We ran PBEsol at r2SCAN's lattice on Mg_Si–F_C in 4H-silicon carbide (4H polytype, charge state +1, point group Cs) (remark: may depend on the cell's size and k-points) and found that its mean Mg–C distance (defect Mg to 3 C neighbours) is 2.059 Å and its shortest F–Si bond length at the defect is 1.977 Å.